{"compound": "Sc3Se2S2", "space_group": "C2/m, #12", "method": "r²SCAN", "electrons per atom (filled shells, Sc 3d)": 1.7, "electrons per atom (filled shells, Se 4p)": 4.8, "band centre from the Fermi level (filled shells, Se 4p) [eV]": -4.35, "electrons per atom (filled shells, S 3p)": 4.8, "band centre from the Fermi level (filled shells, S 3p) [eV]": -4.28}
{"compound": "RbCu2ZrCl8", "space_group": "P-1, #2", "method": "r2SCAN+U+rVV10", "electrons per atom (filled shells, Rb 4p)": 6.0, "band centre from the valence band top (filled shells, Rb 4p) [eV]": -9.63, "electrons per atom (filled shells, Cu 3d)": 9.6, "band centre from the valence band top (filled shells, Cu 3d) [eV]": -2.57, "electrons per atom (filled shells, Zr 4d)": 2.4, "electrons per atom (filled shells, Cl 3p)": 5.5}
{"compound": "BiWO4F", "space_group": "C2/m, #12", "method": "r²SCAN", "electrons per atom (filled shells, O 2p)": 4.8, "band centre from the valence band top (filled shells, O 2p) [eV]": -2.20, "electrons per atom (filled shells, F 2p)": 5.6, "band centre from the valence band top (filled shells, F 2p) [eV]": -2.52}
{"compound": "Tb7PtI12", "space_group": "R-3, #148", "method": "r2SCAN+rVV10", "electrons per atom (filled shells, Tb 5d)": 2.1, "electrons per atom (filled shells, Pt 5d)": 8.6, "band centre from the valence band top (filled shells, Pt 5d) [eV]": -4.19, "electrons per atom (filled shells, I 5p)": 5.3, "band centre from the valence band top (filled shells, I 5p) [eV]": -4.50}
{"compound": "C19H14IN", "space_group": "P-1, #2", "method": "r2SCAN+rVV10", "electrons per atom (filled shells, C 2p)": 2.8, "band centre from the valence band top (filled shells, C 2p) [eV]": -5.34, "electrons per atom (filled shells, H 1s)": 0.7, "band centre from the valence band top (filled shells, H 1s) [eV]": -6.37, "electrons per atom (filled shells, N 2p)": 3.1, "band centre from the valence band top (filled shells, N 2p) [eV]": -6.85}
{"compound": "Ti12ZnGa3", "space_group": "P4/mmm, #123", "method": "r²SCAN", "electrons per atom (filled shells, Ga 4p)": 2.8, "band centre from the Fermi level (filled shells, Ga 4p) [eV]": -2.62}
{"compound": "SrLaZn10", "space_group": "Pmmm, #47", "method": "r²SCAN", "electrons per atom (filled shells, La 5d)": 3.2, "band centre from the Fermi level (filled shells, La 5d) [eV]": -2.10, "electrons per atom (filled shells, La 4f)": 0.2, "band centre from the Fermi level (filled shells, La 4f) [eV]": -1.52, "electrons per atom (filled shells, Zn 3d)": 10, "band centre from the Fermi level (filled shells, Zn 3d) [eV]": -7.57}
{"compound": "Sc4Fe3In16", "space_group": "P4/mmm, #123", "method": "r²SCAN", "electrons per atom (filled shells, In 5p)": 2.2, "band centre from the Fermi level (filled shells, In 5p) [eV]": -3.49}
{"compound": "YCoNi", "space_group": "Imma, #74", "method": "r²SCAN", "electrons per atom (filled shells, Y 4d)": 2.4, "band centre from the Fermi level (filled shells, Y 4d) [eV]": -2.46, "electrons per atom (filled shells, Co 3d)": 7.8, "band centre from the Fermi level (filled shells, Co 3d) [eV]": -2.23, "electrons per atom (filled shells, Ni 3d)": 8.8, "band centre from the Fermi level (filled shells, Ni 3d) [eV]": -2.00}
{"compound": "SrMgAu2Ge", "space_group": "Imm2", "method": "r²SCAN", "electrons per atom (filled shells, Au 5d)": 9.8, "band centre from the Fermi level (filled shells, Au 5d) [eV]": -4.79, "electrons per atom (filled shells, Ge 4s)": 1.7, "band centre from the Fermi level (filled shells, Ge 4s) [eV]": -8.53, "electrons per atom (filled shells, Ge 4p)": 3.7, "band centre from the Fermi level (filled shells, Ge 4p) [eV]": -2.62}
{"compound": "LaPtSn2", "space_group": "Immm, #71", "method": "r²SCAN", "electrons per atom (filled shells, La 5d)": 2.2, "band centre from the Fermi level (filled shells, La 5d) [eV]": -2.53, "electrons per atom (filled shells, La 4f)": 0.2, "band centre from the Fermi level (filled shells, La 4f) [eV]": -1.77, "electrons per atom (filled shells, Pt 5d)": 9.0, "band centre from the Fermi level (filled shells, Pt 5d) [eV]": -3.77}
{"compound": "CrRuIrAl", "space_group": "F-43m, #216", "method": "r²SCAN", "electrons per atom (filled shells, Cr 3d)": 4.8, "band centre from the valence band top (filled shells, Cr 3d) [eV]": -2.46, "electrons per atom (filled shells, Ru 4d)": 7.5, "band centre from the valence band top (filled shells, Ru 4d) [eV]": -2.83, "electrons per atom (filled shells, Ir 5d)": 8.0, "band centre from the valence band top (filled shells, Ir 5d) [eV]": -3.66}
{"compound": "SrLaZn", "space_group": "I4mm", "method": "r²SCAN", "electrons per atom (filled shells, La 5d)": 2.7, "band centre from the Fermi level (filled shells, La 5d) [eV]": -1.08, "electrons per atom (filled shells, La 4f)": 0.1, "band centre from the Fermi level (filled shells, La 4f) [eV]": -0.85, "electrons per atom (filled shells, Zn 3d)": 10, "band centre from the Fermi level (filled shells, Zn 3d) [eV]": -7.16}
{"compound": "Ra4LuMn3O12", "space_group": "R-3m, #166", "method": "r2SCAN+U", "electrons per atom (filled shells, Lu 5d)": 1.4, "band centre from the Fermi level (filled shells, Lu 5d) [eV]": -2.71, "electrons per atom (filled shells, Lu 4f)": 13.9, "band centre from the Fermi level (filled shells, Lu 4f) [eV]": -2.01, "electrons per atom (filled shells, Mn 3d)": 4.8, "band centre from the Fermi level (filled shells, Mn 3d) [eV]": -3.57}
{"compound": "Pb3Si2B6O16", "space_group": "P-1", "method": "r²SCAN", "electrons per atom (filled shells, B 2p)": 1.1, "band centre from the valence band top (filled shells, B 2p) [eV]": -5.73, "electrons per atom (filled shells, O 2p)": 5.0, "band centre from the valence band top (filled shells, O 2p) [eV]": -3.35}
{"compound": "K3Y3ThTe8", "space_group": "R-3m", "method": "r2SCAN+rVV10", "electrons per atom (filled shells, Te 5s)": 1.7, "band centre from the valence band top (filled shells, Te 5s) [eV]": -10.00, "electrons per atom (filled shells, Te 5p)": 4.7, "band centre from the valence band top (filled shells, Te 5p) [eV]": -1.58}
{"compound": "Hf3Au4Si2", "space_group": "P-62m, #189", "method": "r²SCAN", "electrons per atom (filled shells, Hf 5d)": 3.2, "band centre from the Fermi level (filled shells, Hf 5d) [eV]": -2.97, "electrons per atom (filled shells, Au 5d)": 9.5, "band centre from the Fermi level (filled shells, Au 5d) [eV]": -5.82, "electrons per atom (filled shells, Si 3p)": 3.2, "band centre from the Fermi level (filled shells, Si 3p) [eV]": -4.23}
{"compound": "CsTl2PuCl6", "space_group": "P2_1/c, #14", "method": "r2SCAN+U", "electrons per atom (filled shells, Cs 5p)": 6.0, "band centre from the valence band top (filled shells, Cs 5p) [eV]": -7.75, "electrons per atom (filled shells, Tl 6s)": 1.9, "band centre from the valence band top (filled shells, Tl 6s) [eV]": -4.01, "electrons per atom (filled shells, Tl 6p)": 0.7, "electrons per atom (filled shells, Pu 6d)": 1.8}
{"compound": "Sr3Mg2Sn4", "space_group": "C2/m", "method": "r²SCAN", "electrons per atom (filled shells, Sn 5s)": 1.6, "band centre from the Fermi level (filled shells, Sn 5s) [eV]": -7.36, "electrons per atom (filled shells, Sn 5p)": 3.8, "band centre from the Fermi level (filled shells, Sn 5p) [eV]": -2.04}
{"compound": "Y6SnTe3Se2", "space_group": "C2/m", "method": "r2SCAN+rVV10", "electrons per atom (filled shells, Y 4d)": 2.1, "band centre from the Fermi level (filled shells, Y 4d) [eV]": -3.32, "electrons per atom (filled shells, Sn 5s)": 1.3, "band centre from the Fermi level (filled shells, Sn 5s) [eV]": -7.93, "electrons per atom (filled shells, Sn 5p)": 3.2, "band centre from the Fermi level (filled shells, Sn 5p) [eV]": -2.17}
{"compound": "BaMo3(BO3)4", "space_group": "C2, #5", "method": "r2SCAN+U", "electrons per atom (filled shells, O 2p)": 5.0, "band centre from the valence band top (filled shells, O 2p) [eV]": -4.22}
{"compound": "LaAu6Ga4", "space_group": "P-6m2, #187", "method": "r²SCAN", "electrons per atom (filled shells, Ga 4s)": 1.3, "band centre from the Fermi level (filled shells, Ga 4s) [eV]": -6.86, "electrons per atom (filled shells, Ga 4p)": 2.4, "band centre from the Fermi level (filled shells, Ga 4p) [eV]": -3.91}
{"compound": "HfZrPd6", "space_group": "P6_3/mmc, #194", "method": "r²SCAN", "electrons per atom (filled shells, Hf 5d)": 2.7, "band centre from the Fermi level (filled shells, Hf 5d) [eV]": -3.65, "electrons per atom (filled shells, Zr 4d)": 2.8, "band centre from the Fermi level (filled shells, Zr 4d) [eV]": -3.49, "electrons per atom (filled shells, Pd 4d)": 9.3, "band centre from the Fermi level (filled shells, Pd 4d) [eV]": -3.69}
{"compound": "ZnPd(NH3)4(C2O4)2·4H2O", "space_group": "I222", "method": "r2SCAN+rVV10", "electrons per atom (filled shells, Pd 4d)": 8.7, "band centre from the valence band top (filled shells, Pd 4d) [eV]": -1.06, "electrons per atom (filled shells, C 2p)": 1.9, "band centre from the valence band top (filled shells, C 2p) [eV]": -6.58, "electrons per atom (filled shells, O 2p)": 4.9, "band centre from the valence band top (filled shells, O 2p) [eV]": -3.88}
{"compound": "Co3Al3Si4", "space_group": "Im-3m, #229", "method": "r²SCAN", "electrons per atom (filled shells, Co 3d)": 8.1, "band centre from the Fermi level (filled shells, Co 3d) [eV]": -2.27, "electrons per atom (filled shells, Al 3p)": 2.0, "band centre from the Fermi level (filled shells, Al 3p) [eV]": -4.50, "electrons per atom (filled shells, Si 3p)": 2.7, "band centre from the Fermi level (filled shells, Si 3p) [eV]": -4.68}
{"compound": "Ca8Mn5Ti3O23", "space_group": "Pmm2", "method": "r2SCAN+U", "electrons per atom (filled shells, Mn 3d)": 4.8, "band centre from the Fermi level (filled shells, Mn 3d) [eV]": -4.73, "electrons per atom (filled shells, Ti 3d)": 2.0, "band centre from the Fermi level (filled shells, Ti 3d) [eV]": -4.72, "electrons per atom (filled shells, O 2p)": 5.1, "band centre from the Fermi level (filled shells, O 2p) [eV]": -3.67}
{"compound": "GaC3NH12", "space_group": "R3m, #160", "method": "r2SCAN+rVV10", "electrons per atom (filled shells, N 2p)": 3.1, "band centre from the valence band top (filled shells, N 2p) [eV]": -4.02, "electrons per atom (filled shells, H 1s)": 0.8, "band centre from the valence band top (filled shells, H 1s) [eV]": -3.10, "electrons per atom (filled shells, Ga 4s)": 1.0, "band centre from the valence band top (filled shells, Ga 4s) [eV]": -4.49}
{"compound": "Ta4C3N", "space_group": "Pm-3m, #221", "method": "r²SCAN", "electrons per atom (filled shells, Ta 5d)": 3.3, "band centre from the Fermi level (filled shells, Ta 5d) [eV]": -4.67, "electrons per atom (filled shells, C 2p)": 3.4, "band centre from the Fermi level (filled shells, C 2p) [eV]": -5.20, "electrons per atom (filled shells, N 2p)": 4.1, "band centre from the Fermi level (filled shells, N 2p) [eV]": -6.66}
{"compound": "Ba2Ag2Se3", "space_group": "C2/m", "method": "r2SCAN+rVV10", "electrons per atom (filled shells, Ag 4d)": 9.9, "band centre from the valence band top (filled shells, Ag 4d) [eV]": -3.56, "electrons per atom (filled shells, Ba 5p)": 6.0, "band centre from the valence band top (filled shells, Ba 5p) [eV]": -12.77, "electrons per atom (filled shells, Se 4p)": 5.2, "band centre from the valence band top (filled shells, Se 4p) [eV]": -2.04}
{"compound": "Rb2CdZn2O4", "space_group": "C2/m, #12", "method": "r²SCAN", "electrons per atom (filled shells, Rb 4p)": 6.0, "band centre from the valence band top (filled shells, Rb 4p) [eV]": -10.60, "electrons per atom (filled shells, Cd 4d)": 9.9, "band centre from the valence band top (filled shells, Cd 4d) [eV]": -7.26, "electrons per atom (filled shells, Zn 3d)": 9.9, "band centre from the valence band top (filled shells, Zn 3d) [eV]": -5.22}
{"compound": "Y2Zn4GaAl3", "space_group": "P-4m2", "method": "r²SCAN", "electrons per atom (filled shells, Ga 4p)": 2.8, "band centre from the Fermi level (filled shells, Ga 4p) [eV]": -3.47, "electrons per atom (filled shells, Al 3p)": 2.9, "band centre from the Fermi level (filled shells, Al 3p) [eV]": -3.04}
{"compound": "La2Cu4InSn3", "space_group": "P-4m2, #115", "method": "r²SCAN", "electrons per atom (filled shells, La 5d)": 2.2, "band centre from the Fermi level (filled shells, La 5d) [eV]": -2.18, "electrons per atom (filled shells, La 4f)": 0.2, "band centre from the Fermi level (filled shells, La 4f) [eV]": -1.61, "electrons per atom (filled shells, Cu 3d)": 9.7, "band centre from the Fermi level (filled shells, Cu 3d) [eV]": -3.24}